[PBEsol interface lineup with HSE06 oxide band edges] TiN/HfO2/SiO2 (t_HfO2 = 1.2 nm, t_SiO2 = 0.4 nm, 2 C + 1 N in the O plane): effective work function = 4.47 eV
[PBEsol interface line-up with HSE06 oxide band edges] TiC-gated stack of 1.8-nm-thick HfO2 on 0.7-nm-thick SiO2 whose oxygen plane lacks 3 of its atoms, whose contact plane lacks 4 and whose second plane hosts 3 N and 1 O: effective work function = 4.01 eV